DFT results

TaW4S8Se2 (Cm) by HISS → mean density of states in a window of roughly ±0.4 eV centred on E_F 0.160 states/eV per atom
Ge3SiC4 (Pm) by SOGGA → mean density of states in a window of roughly ±0.4 eV centred on E_F 0.233 states/eV per atom
Al2 As1 Sb1 (R-3m), Te substitutional on Sb (Te_{Sb}), substitution level 1/13 by MS1 → mean density of states in a window of roughly ±0.4 eV centred on E_F 0.342 states/eV per atom
Mo3 Ru7 Ti3 (R3m), W substitutional on Mo (W_{Mo}) (next to 4 Mo and 12 Ru), substitution level 1/12 by DFT (LDA) → mean density of states in a window of roughly ±0.4 eV centred on E_F 1.190 states/eV per atom
Au2 Mg1 Y1 (P4/mmm) by DFT-HSE06 → mean density of states in a window of roughly ±0.4 eV centred on E_F 0.392 states/eV per atom
Ga3 N2 Y7 (P2/m), In substitutional on Ga (In_{Ga}) (12-fold site), substitution level 1/6 by r2SCAN+SOC → mean density of states in a window of roughly ±0.4 eV centred on E_F 0.388 states/eV per atom
Bi1 S2 Sc4 (P2_1/m) by DFT-PBEsol → mean density of states in a window of roughly ±0.4 eV centred on E_F 0.587 states/eV per atom
Pd6CuZn2 (Fmmm), neutral H interstitial, 27-atom cell by DFT-r2SCAN → mean density of states in a window of roughly ±0.4 eV centred on E_F 0.488 states/eV per atom
S1 Se1 Tl4 (P-1) by r2SCAN-L → mean density of states in a window of roughly ±0.4 eV centred on E_F 0.073 states/eV per atom
Hf2 Te6 Ti1 (P-31m) by DFT (LDA) → mean density of states in a window of roughly ±0.4 eV centred on E_F 0.464 states/eV per atom
NiAs-type AlP (P63/mmc), Si substituting for P, 6.25% Si by DFT-HSE06 → mean density of states in a window of roughly ±0.4 eV centred on E_F 0.140 states/eV per atom
Pt3 Ti4 (R-3), Mn substitutional on Ti (Mn_{Ti}) (site 2 of 3), substitution level 1/16 by DFT-HSE06 (remark: doubtful: the cells may be in different spin or electronic states, so their differences needn't come from the stated change) → mean density of states in a window of roughly ±0.4 eV centred on E_F 0.459 states/eV per atom
B1 La2 Pd6 (R-3m), P substitutional on B (P_{B}), substitution level 1/4 by r2SCAN+D3(BJ) → mean density of states in a window of roughly ±0.4 eV centred on E_F 0.296 states/eV per atom
Rh2Ga2Ge (C2/m) by OFR2 → mean density of states in a window of roughly ±0.4 eV centred on E_F 0.506 states/eV per atom
LiNiH3 (Pm-3m), neutral Ni vacancy, 40-atom cell by DFT-PBEsol → mean density of states in a window of roughly ±0.4 eV centred on E_F 0.133 states/eV per atom
MnRe5Cd2Ge4 (Cmmm) by DFT-PBEsol (remark: not the ground state) → mean density of states in a window of roughly ±0.4 eV centred on E_F 0.636 states/eV per atom, DOS spin polarization near E_F -10.02 %, G_VRH 86.30 GPa, Young's modulus E in the Hill approximation 221.7 GPa, highest Gamma-point phonon wavenumber of the calculated cell 288.9 1/cm, max. atomic spin moment m_s 2.786 μB